{"formula": "CaGePRh2", "sg": "I4mm", "case": "neutral P_Ge, 25-atom cell, from the pure elements", "xc": "DFT-LDA", "remark": "doubtful: it includes the strain energy of another functional's geometry", "defect formation energy [eV]": -0.15}